Compound	Symmetry	System	Theory	Remark	Result
orthorhombic ZrTa2Si6	C222, No. 21	-	PBEsol	-	density of states within about 0.4 eV of the Fermi energy 0.241 states/eV per atom
Ti2SiGe	Pmmm	Al substituting for Si, 12.5% Al	PBE	-	density of states within about 0.4 eV of the Fermi energy 0.669 states/eV per atom
tetragonal Ta3Ru5B2	P4/mbm, No. 127	-	r²SCAN	-	density of states within about 0.4 eV of the Fermi energy 0.194 states/eV per atom
orthorhombic MgAl3B8	Pmmm, No. 47	neutral point defect V_Al (site 2 of 2), supercell size: 48 atoms	PBEsol	-	density of states within about 0.4 eV of the Fermi energy 0.113 states/eV per atom
triclinic IrRh2Co3	P1, No. 1	-	PBEsol	-	density of states within about 0.4 eV of the Fermi energy 1.325 states/eV per atom; spin polarization P close to the Fermi level 0.76 %; maximum local spin moment 1.675 μB
C14 Laves phase ZrRe2	-	-	PBEsol	-	density of states within about 0.4 eV of the Fermi energy 0.938 states/eV per atom
trigonal ordered Ge2.5Si0.5C	P3m1, No. 156	neutral point defect V_C (site 2 of 2), supercell size: 32 atoms	PBE	-	density of states within about 0.4 eV of the Fermi energy 0.197 states/eV per atom
tetragonal Re3Ir	I4/mmm, No. 139	-	PBEsol	-	density of states within about 0.4 eV of the Fermi energy 0.764 states/eV per atom
orthorhombic ordered Hf0.5Ti0.5Si	Pmn21, No. 31	point defect Zr_Ti, x_Zr = 25%	PBEsol	-	density of states within about 0.4 eV of the Fermi energy 0.335 states/eV per atom
trigonal RuCu2Al6	P-3m1, No. 164	-	PBE	-	density of states within about 0.4 eV of the Fermi energy 0.388 states/eV per atom
orthorhombic Hf2ZrTaSi8	C222, No. 21	-	r²SCAN	-	density of states within about 0.4 eV of the Fermi energy 0.231 states/eV per atom
triclinic Co4NiSi10	P-1, No. 2	neutral point defect V_Si (site 5 of 5), supercell size: 30 atoms	PBE	-	density of states within about 0.4 eV of the Fermi energy 0.341 states/eV per atom
MoReS4	-	point defect Bi_Re in a sheet, 25% Bi-doped, at an in-plane biaxial strain of +1.6%	PBEsol	-	density of states within about 0.4 eV of the Fermi energy 0.174 states/eV per atom
rhombohedral InGaAsSb	R3m, No. 160	neutral point defect Sb_i, supercell size: 52 atoms	r²SCAN	-	density of states within about 0.4 eV of the Fermi energy 0.117 states/eV per atom
trigonal RuCo	P3m1, No. 156	point defect Ni_Ru (site 2 of 4), x_Ni = 6.25%	PBEsol	-	density of states within about 0.4 eV of the Fermi energy 1.181 states/eV per atom; spin polarization P close to the Fermi level -3.48 %; net magnetic moment of the simulation cell (spin only) 17.78 μB; maximum local spin moment 1.444 μB
Rh3Co2Ni	R32	-	WC	-	density of states within about 0.4 eV of the Fermi energy 1.266 states/eV per atom; spin polarization P close to the Fermi level -16.47 %; maximum local spin moment 1.866 μB
monoclinic TaSnSe4	P2/m, No. 10	-	optB88-vdW	-	density of states within about 0.4 eV of the Fermi energy 0.363 states/eV per atom
L12 Au3Ag	Pm-3m	neutral Au vacancy, 32-atom cell	r²SCAN	doubtful	density of states within about 0.4 eV of the Fermi energy 0.255 states/eV per atom
rhombohedral GeSc2Se2Te2	R3m, No. 160	neutral point defect Se_Ge, supercell size: 28 atoms	LDA	-	density of states within about 0.4 eV of the Fermi energy 0.250 states/eV per atom
cubic HfCo2	Fd-3m, No. 227	point defect Fe_Co, 1-in-16 replacement	r²SCAN	-	density of states within about 0.4 eV of the Fermi energy 0.752 states/eV per atom
orthorhombic HfZrNb2N4	Pmm2, No. 25	-	PBEsol	-	density of states within about 0.4 eV of the Fermi energy 0.364 states/eV per atom; E_mix (ref. HfNbN2 and ZrNbN2, both P-6m2) 0.117 meV per atom
cubic NaPd3O4	Pm-3n, No. 223	point defect Pb_Na, 1-in-4 replacement	WC	-	density of states within about 0.4 eV of the Fermi energy 0.373 states/eV per atom
trigonal NbMoSSe3	P3m1, No. 156	neutral point defect V_S, supercell size: 24 atoms	rev-vdW-DF2	doubtful	density of states within about 0.4 eV of the Fermi energy 0.296 states/eV per atom
hexagonal TaMo3S8	P-6m2, No. 187	point defect Cl_S (site 3 of 4), 1-in-24 replacement	LDA	-	density of states within about 0.4 eV of the Fermi energy 0.333 states/eV per atom